Simulation summary

formula	space group	system	functional	remark	result
reaction Cu(P(CH3)3)(Cp)* → Cu(P(CH3)3)* + (Cp)* on Cu(111)	-	-	harmonic transition-state theory on RPBE//rev-vdW-DF2	no saddle, as the path falls straight to the products; the reactant is unbound in this method, so this means little	log10 of the rate constant of the forward reaction in s⁻¹ at 200 °C 11.2; log10 of the rate constant of the forward reaction in s⁻¹ at 300 °C 11.3; log10 of the rate constant of the forward reaction in s⁻¹ at 400 °C 11.4
(101)-oriented α-cristobalite SiO$_{2}$ with surface concentrations of 2.4 × 10¹⁴ OSi(CH3)3/cm² and 2.4 × 10¹⁴ OH/cm²	-	C atom (in a molecule with no bond to the surface; bonded to 3 H and N; one of 6 alike) of intact adsorbed HfCp(NMe2)3, 0.61 nm⁻² coverage	r2SCAN ΔSCF on r2SCAN+rVV10 geometries	not checked against measurements; one of several forms of this termination	C 1s core-level shift relative to C bonded to 3 H and one N in gas-phase CpHf(NMe2)3 -0.75 eV; initial-state C 1s CLS (ref.: C bonded to 3 H and N in gas-phase HfCp(NMe2)3) -0.23 eV; C 1s binding energy shift due to final-state effects (reference: C attached to 3 H and one N in an isolated CpHf(NMe2)3 molecule) -0.52 eV
SiHCl3 adsorbed on Si-terminated PtSi(011) (axes b < a < c) precovered with 3.8 CH2CHCH2 per nm²	-	1.58 nm² surface supercell	rev-vdW-DF2	this method missed its lab check on clean surfaces	E$_{ad}$ (negative = bound) -0.44 eV; ΔΔE_ads vs. clean surface (positive = weaker binding) -0.06 eV
fluorinated rutile SnO2(110), with 4.7 terminal F and 4.7 bridging F per nm²	-	recoil ejection of O from the surface, kick along the outward normal to the O atom, which has 3 O-Sn bonds to the surface and lies 2.02 Å below the highest atom, 1.29 nm² cell at 0 K, one trajectory after a recoil of 9.171 eV	r2SCAN molecular dynamics	-	sphere-integrated magnetic moment on the O after 71.14 fs 1.57 μ_B
amorphous In-Ga-Zn-O (In:Ga:Zn = 3:2:1)	-	O atom (neighbours Ga at 1.85 Å (which has 4 O), Zn at 1.86 Å (4 O), In at 2.06 Å (5 O); 2.32 Å from the defect) at an O vacancy (charge +2; the missing O was bonded to 1 In, 2 Ga and 1 Zn; nearest metals In at 2.3 Å, Zn at 2.4 Å, Ga at 2.6 Å, Ga at 2.7 Å and Ga at 3.1 Å), broadening width 1 eV, energies corrected to reproduce the experimental peak in ZnO	r2SCAN with half a core hole	not checked against measurements; a learned potential made the glass	oxygen K-edge photoabsorption cross section at peak 1 of 2 1.34 Mb; peak absorption cross section at the oxygen K edge (2nd peak out of 2) 0.49 Mb
corundum (Al$_{2}$O$_{3}$)	-	nitrogen–germanium defect pair (NO–GeAl), charge +1, spin 1/2, about C1 symmetry, nucleus: Al with 5 O at 1.82 to 2.01 Å and 1 N at 2.10 Å, 2.1 Å from the atom with the most spin	HSE06	-	quadrupole coupling constant C$_{Q}$(²⁷Al) 3.50 MHz; asymmetry parameter of the electric-field-gradient (EFG) tensor 0.59; Voronoi spin population of the atom 0.014 electrons; N$_{p}$↑ − N$_{p}$↓ in the atom's PAW sphere 0.004 electrons; d-projected spin magnetization within the atom's PAW sphere 0.004 electrons
glassy ZrF$_{4}$	-	reaction Zr* + 4 F* + SiI4(g) → Zr vacancy + ZrF3I(g) + SiFI3(g) at a top Zr atom (originally bonded to 6 F), surface unit cell of 1.39 nm²	r2SCAN+rVV10	this method missed its lab check on which materials etch; one site of one small amorphous model	energy of the overall reaction per atom removed 2.71 eV
reaction Rh(EtCp)(chd)(g) + 13/2 O3(g) → Rh(s) + C6H6(g) + 7 CO2(g) + 11/2 H2O(g)	-	chd: 1,3-cyclohexadiene	ωB97M(2) with measured sublimation enthalpies	the same calculation in ωB97M-V missed its lab check	heat of reaction at 298 K (ΔH) -54.31 eV
clean InP(110) surface	-	reaction Bi (adatom) + P (top layer) → Bi (top layer) + P (adatom) (incorporation of an adatom), surface cell area 1.47 nm²	RPBE//r2SCAN+rVV10	not checked against measurements	incorporation energy (negative if favorable) 0.49 eV
adsorbed Al(CH$_{3}$)$_{2}$ClI → adsorbed Al(CH$_{3}$)$_{2}$Cl + adsorbed I on θ-CuAl$_{2}$(101) with Al/Cu termination	-	-	rev-vdW-DF2	this method missed its lab check	E$_{TS}$ − E$_{IS}$, with the adsorbed reactant as initial state 0.32 eV
β-Si$_{3}$N$_{4}$(0001) bearing 6.0 NH$_{2}$ groups and 6.0 NH groups per nm²	-	reaction N-SiHCl2* + NH2 → N-SiCl2(NH2)* + H (ligand's substitution by a radical; following N-H* + SiHCl3 → N-SiHCl2* + HCl; the grafted Si is bonded to one NH of the surface), surface cell area 1.50 nm²	RPBE//r2SCAN+rVV10	not checked against measurements	overall reaction energy, from separated reactants to separated products -0.45 eV
gas-phase reaction Co(acac)2 + SiCl$_{4}$ → Co(acac)Cl + SiCl$_{3}$OC(CH$_{3}$)(CHC(CH$_{3}$)(O))	-	acac: acetylacetonate	r2SCAN-D4//ωB97X-D3(BJ)	not checked against measurements	enthalpy change from reactants to products at 298 K 56.5 kJ/mol
chd adsorbed on Ru(0001) precovered with 1.3 PhEt per nm²	-	1.59 nm² cell, PhEt: ethylbenzene, chd: 1,3-cyclohexadiene	RPBE//rev-vdW-DF2	the same calculation in rev-vdW-DF2 missed its lab check on clean surfaces; the clean surface's cell may differ in width	ΔΔE_ads vs. clean surface (positive = weaker binding) 0.82 eV
monolayer SnSSe on monolayer PtSe$_{2}$, S-Sn-Se from the bottom, in AbC BcA stacking	-	stacking order: bottom → top, anions: uppercase, in-plane lattices: strained to match	HSE06 on r2SCAN+rVV10 geometries	not checked against measurements	calculated band gap E$_{g}$ 1.00 eV
hafnon (HfSiO$_{4}$)	-	vacancy–phosphorus defect pair (VSi–PSi), charge -3, atom: P with 4 O at 1.53 to 1.54 Å, part of the defect	PBEsol ΔSCF on r2SCAN geometries	such values missed their lab check, which had only other elements	P 2p core-level shift with respect to P_Si in the +1 charge state -1.00 eV
wurtzite GaN	P63mc	P on N's site next to interstitial Ga, net spin 0 μB at charge +3 and 1 μB at charge +2, in a metastable form at charge +2	r2SCAN	one charge is never the lowest (negative U)	mass-weighted lattice relaxation ΔQ between the +3 and +2 charge states 1.86 amu^½ Å; ΔR$_{max}$ between charge states +3 and +2 0.16 Å
C_O-F complex near the a-SiO$_{2}$/a-InGaZnO$_{4}$ interface	-	within non-crystalline InGaZnO$_{4}$, 1.7 Å from interface no. 1	HSE06	one site in one model; includes a wider rearrangement of the stack; an unsure charge correction; the passivant doesn't stay bonded at the defect; not checked against measurements	F binding energy at fixed charge state q = +4 (free-atom reference, positive = bound) 2.05 eV
cristobalite-like GeSe$_{2}$	I$\bar{4}$2d	interstitial platinum atom (Pt$_\text{i}$)	HSE06	a lower state may be missing; spin-orbit coupling matters here, and is left out; less sure for a partly filled d or f shell; the host's gap may be too narrow; this method missed its lab check	(+2/+1) thermodynamic transition level above the valence band edge 0.31 eV; (+2/+1) thermodynamic transition level below the conduction band edge 2.13 eV; (+1/0) thermodynamic transition level above the valence band edge 0.72 eV; (+1/0) thermodynamic transition level below the conduction band edge 1.73 eV; (0/−2) thermodynamic transition level above the valence band edge 1.89 eV; (0/−2) thermodynamic transition level below the conduction band edge 0.55 eV
ZnTe (space group F-43m) doped with 2.8×10²⁰ cm⁻³ Al occupying 1.56% of the Zn sublattice	-	periodic impurity array (q = 0), undoped r2SCAN+rVV10 latt. params., w/o SOC	r2SCAN	not checked against measurements	number of conduction-band electrons per donor 1
palladium at the coincidence-lattice interface of molybdenum (110) with the nitrogen-terminated (111) face of TiN	-	one impurity atom per 0.98 nm², near-coincidence match of 14:13 surface cells, in-plane rotation 0.8°, misfit accommodated by straining TiN 0.2% and -2.7%	PBEsol	not checked against measurements; an idealized interface, with no sites tried inside the TiN	energy change on moving the solute from a substitutional site in bulk Mo to the most stable segregation site -0.79 eV
amorphous In-Ga-Zn oxide (In:Ga:Zn = 2:1:2)	-	O atom (bonded to 2 In and 1 Zn; to 3 In and 1 Zn without the defect; 3.48 Å from the defect) at an O vacancy (charge +2; the missing O was bonded to 2 In, 1 Ga and 1 Zn; nearest metals Ga at 1.6 Å, Zn at 2.1 Å, In at 2.6 Å, In at 2.8 Å and Zn at 3.4 Å)	HSE06 on r2SCAN geometries	such values missed their lab check; a learned potential made the glass	¹⁷O quadrupole coupling C_Q (eQV_zz/h) 5.87 MHz
HfZrO$_{4}$	Pc	antimony substituting for hafnium (SbHf), polar orthorhombic phase, Hf and Zr in alternate (001) planes, charge 0, spin 1/2, about C1 symmetry, nucleus: Sb with 6 O at 2.02 to 2.33 Å, part of the defect and with the most spin	DD-PBE0 on HSE06 geometries	this charge is never the stable one	e²qQ/h for ¹²¹Sb -82.8 MHz; Voronoi spin population of the atom 0.331 electrons
reaction ScCp3* → ScCp2* + (Cp)* on Sc/Si-terminated ScSi(010) (axes c < a < b)	-	-	RPBE//rev-vdW-DF2	an adsorbate's ring lies on the surface, and has nearly left its metal; only an estimate, as no saddle converged; the top lies below the separated reactants or products	E$_{TS}$ − E$_{IS}$, with the adsorbed reactant as initial state -0.09 eV
TiN(001)/m-ZrO$_{2}$(010)/TiN(001) stack with 5.5 extra O atoms per nm²	-	Zr atom (bonded to 8 O at 2.10 to 2.53 Å; bonded to the added O; 2.9 Å into the monoclinic ZrO2(010) from the electrode's outer plane) at interstitial O (2.5 Å into the monoclinic ZrO2(010) from the electrode's outer plane) in a stack	PBEsol ΔSCF on r2SCAN geometries	atoms' shifts narrowly missed their lab check; one small model of the interface; includes a wider rearrangement of the stack; atoms move off their sites; without the defect, a final state screened by an electron from the metal, up to 1 eV under the poorly screened one; a final state screened by an electron from the metal, up to 1 eV under the poorly screened one	ΔBE (Zr 3d, same atom, with defect minus without) -0.05 eV; Zr 3d ΔBE, initial-state part (with defect minus without, same atom) -0.16 eV; final-state term of ΔE$_{B}$(Zr 3d) relative to the same atom in the defect-free model 0.11 eV